DFT results

- amorphous oxide with a metal composition of In:Ga:Zn = 5:1:6, Zn atom (bonded to 4 O at 1.89 to 2.09 Å), defect-free, quenched sample 3: r2SCAN with semicore states (remark: such values missed their lab check; a learned potential made the glass) ⁶⁷Zn quadrupolar coupling constant C_Q 20.9 MHz
- a-InGaZnO4 (low density, 5.53 g/cc), Zn atom (neighbours O at 1.80, 1.88 and 2.20 Å; nearest metal Zn at 2.90 Å; 2.41 Å from the defect) at an O vacancy (charge +2; the missing O was bonded to 2 Ga and 3 Zn; nearest metals Zn at 2.1 Å, Ga at 2.2 Å, Zn at 2.4 Å, Zn at 2.4 Å and Ga at 2.8 Å): LAK on r2SCAN geometries (remark: such values missed their lab check; a learned potential made the glass; includes a lasting rearrangement of the glass) ⁶⁷Zn quadrupolar coupling constant C_Q -51.4 MHz, electric-field-gradient (EFG) asymmetry η 0.69
- amorphous In-Ga-Zn oxide (In:Ga:Zn = 1:2:1), Zn atom (bonded to 4 O at 1.91 to 2.26 Å), defect-free, quenched sample 1: LAK on r2SCAN geometries (remark: such values missed their lab check; a learned potential made the glass) ⁶⁷Zn quadrupolar coupling constant C_Q 34.9 MHz
- amorphous oxide with a metal composition of In:Ga:Zn = 5:1:3, Zn atom (bonded to 4 O at 1.97 to 2.06 Å), defect-free, quenched sample 3: LAK on r2SCAN geometries (remark: such values missed their lab check; a learned potential made the glass) ⁶⁷Zn quadrupolar coupling constant C_Q 11.6 MHz
- amorphous oxide with a metal composition of In:Ga:Zn = 4:2:3, Zn atom (bonded to 4 O; 3.87 Å from the defect) at interstitial H (charge -1; as H on metal; nearest metals Zn at 1.7 Å, In at 2.0 Å, Ga at 2.5 Å, Zn at 3.0 Å and In at 3.1 Å): HSE06 on r2SCAN geometries (remark: such values missed their lab check; a learned potential made the glass; usually not the lowest form at this charge; includes a lasting rearrangement of the glass) ⁶⁷Zn quadrupolar coupling constant C_Q 22.5 MHz
- a-In-Zn-O (cation ratio In:Zn = 1:3), Zn atom (bonded to 4 O and 1 H; to 4 O without the defect; 1.73 Å from the defect) at interstitial H (charge -1; as H on metal; nearest metals Zn at 1.7 Å, Zn at 1.7 Å, Zn at 2.6 Å, In at 3.0 Å and Zn at 3.1 Å): HSE06 on r2SCAN geometries (remark: such values missed their lab check; a learned potential made the glass; usually not the lowest form at this charge; includes a lasting rearrangement of the glass) ⁶⁷Zn quadrupolar coupling constant C_Q 19.0 MHz
- amorphous oxide with a metal composition of In:Ga:Zn = 1:1:4, Zn atom (bonded to 4 O; to 5 O without the defect; 2.12 Å from the defect) at an O vacancy (charge 0; the missing O was bonded to 4 Zn; nearest metals Zn at 1.7 Å, Zn at 1.8 Å, Zn at 2.0 Å, Zn at 2.1 Å and Zn at 2.8 Å): HSE06 on r2SCAN geometries (remark: such values missed their lab check; a learned potential made the glass) ⁶⁷Zn quadrupolar coupling constant C_Q 14.9 MHz
- amorphous oxide with a metal composition of In:Ga:Zn = 1:3:2, Zn atom (bonded to 4 O at 1.90 to 2.07 Å), defect-free, quenched sample 4: r2SCAN (remark: such values missed their lab check; a learned potential made the glass) ⁶⁷Zn quadrupolar coupling constant C_Q 18.6 MHz, electric-field-gradient (EFG) asymmetry η 0.54
- a-In-Zn-O (cation ratio In:Zn = 1:2), Zn atom (bonded to 4 O; 3.98 Å from the defect) at an O vacancy (charge 0; the missing O was bonded to 1 In and 3 Zn; nearest metals In at 1.9 Å, Zn at 2.0 Å, Zn at 2.5 Å, Zn at 2.6 Å and Zn at 3.3 Å): HSE06 on r2SCAN geometries (remark: such values missed their lab check; a learned potential made the glass; the structure isn't a minimum in HSE06; includes a lasting rearrangement of the glass) ⁶⁷Zn quadrupolar coupling constant C_Q 23.0 MHz
- amorphous In-Ga-Zn oxide (In:Ga:Zn = 1:3:6), Zn atom (bonded to 5 O; to 4 O without the defect; 3.84 Å from the defect) at interstitial H (charge -1; as a hydroxyl; nearest metals Zn at 2.4 Å, Zn at 2.5 Å, Zn at 2.6 Å, Ga at 2.6 Å and Zn at 3.0 Å): HSE06 on r2SCAN geometries (remark: such values missed their lab check; a learned potential made the glass; metals trap two of the electrons, and in HSE06 such forms are almost never as stable as charge +1; includes a lasting rearrangement of the glass) ⁶⁷Zn quadrupolar coupling constant C_Q 31.7 MHz
- amorphous oxide with a metal composition of In:Ga:Zn = 1:1:2, Zn atom (bonded to 5 O; 3.22 Å from the defect) at an O vacancy holding two H (charge +2; as one H on metal and a hydroxyl; the missing O was bonded to 2 In and 2 Zn; nearest metals Zn at 1.8 Å, In at 2.1 Å, In at 2.4 Å, Zn at 3.0 Å and Ga at 3.4 Å): HSE06 on r2SCAN geometries (remark: such values missed their lab check; a learned potential made the glass) ⁶⁷Zn quadrupolar coupling constant C_Q -27.5 MHz
- amorphous In-Ga-Zn oxide (In:Ga:Zn = 3:1:2), Zn atom (bonded to 4 O; 2.61 Å from the defect) at an O vacancy holding two H (charge +2; as one H on metal and a hydroxyl; the missing O was bonded to 2 In and 1 Ga; nearest metals Ga at 1.8 Å, In at 2.2 Å, In at 2.4 Å, Ga at 3.4 Å and Zn at 3.5 Å): r2SCAN (remark: such values missed their lab check; a learned potential made the glass) ⁶⁷Zn quadrupolar coupling constant C_Q 20.4 MHz, electric-field-gradient (EFG) asymmetry η 0.79
- a-Ga-Zn-O (cation ratio Ga:Zn = 1:1), Zn atom (bonded to 4 O; 2.65 Å from the defect) at an O vacancy holding one H (charge +1; as H on metal; the missing O was bonded to 1 Ga and 3 Zn; nearest metals Zn at 1.7 Å, Zn at 1.8 Å, Zn at 2.6 Å, Ga at 3.2 Å and Ga at 3.2 Å): r2SCAN (remark: such values missed their lab check; a learned potential made the glass; includes a lasting rearrangement of the glass) ⁶⁷Zn quadrupolar coupling constant C_Q 28.5 MHz, electric-field-gradient (EFG) asymmetry η 0.73
- a-Ga-Zn-O (cation ratio Ga:Zn = 1:5), Zn atom (bonded to 4 O; 3.32 Å from the defect) at an O vacancy holding one H (charge -1; as H on metal; the missing O was bonded to 1 Ga and 3 Zn; nearest metals Zn at 1.4 Å, Zn at 1.9 Å, Zn at 2.0 Å, Ga at 2.3 Å and Zn at 3.3 Å): LAK on r2SCAN geometries (remark: such values missed their lab check; a learned potential made the glass; it may ionize in a larger cell; metals trap two of the electrons, and in HSE06 such forms are almost never as stable as charge +1) ⁶⁷Zn quadrupolar coupling constant C_Q 20.3 MHz
- amorphous In-Zn oxide (In:Zn = 1:5), Zn atom (bonded to 5 O; to 4 O without the defect; 3.92 Å from the defect) at interstitial H (charge -1; as H on metal; nearest metals Zn at 1.6 Å, Zn at 1.9 Å, Zn at 2.4 Å, Zn at 2.4 Å and Zn at 2.9 Å): HSE06 on r2SCAN geometries (remark: such values missed their lab check; a learned potential made the glass; usually not the lowest form at this charge) ⁶⁷Zn quadrupolar coupling constant C_Q -19.2 MHz
- a-Ga-Zn-O (cation ratio Ga:Zn = 2:1), Zn atom (bonded to 3 O and 1 H; to 4 O without the defect; 1.80 Å from the defect) at interstitial H (charge -1; as H on metal; nearest metals Ga at 1.6 Å, Zn at 1.8 Å, Ga at 2.9 Å, Ga at 3.2 Å and Zn at 3.2 Å): HSE06 on r2SCAN geometries (remark: such values missed their lab check; a learned potential made the glass; usually not the lowest form at this charge; includes a lasting rearrangement of the glass; the sign means little, as η is near 1) ⁶⁷Zn quadrupolar coupling constant C_Q -24.8 MHz
- amorphous oxide with a metal composition of In:Ga:Zn = 2:1:3, Zn atom (bonded to 4 O; 3.29 Å from the defect) at interstitial H (charge -1; as H on metal; nearest metals In at 1.8 Å, In at 2.5 Å, In at 2.9 Å, In at 3.2 Å and Zn at 3.3 Å): HSE06 on r2SCAN geometries (remark: such values missed their lab check; a learned potential made the glass; usually not the lowest form at this charge) ⁶⁷Zn quadrupolar coupling constant C_Q -9.3 MHz
- amorphous oxide with a metal composition of In:Ga:Zn = 2:2:1, Zn atom (bonded to 4 O at 1.95 to 1.98 Å), defect-free, quenched sample 5: LAK on r2SCAN geometries (remark: such values missed their lab check; a learned potential made the glass) ⁶⁷Zn quadrupolar coupling constant C_Q 11.6 MHz
- amorphous In-Ga-Zn oxide (In:Ga:Zn = 3:1:1), Zn atom (bonded to 4 O; 2.78 Å from the defect) at interstitial H (charge +1; as a hydroxyl; nearest metals Ga at 2.4 Å, Zn at 2.7 Å, Zn at 2.8 Å, Zn at 2.9 Å and Ga at 3.0 Å): LAK on r2SCAN geometries (remark: such values missed their lab check; a learned potential made the glass) ⁶⁷Zn quadrupolar coupling constant C_Q -22.5 MHz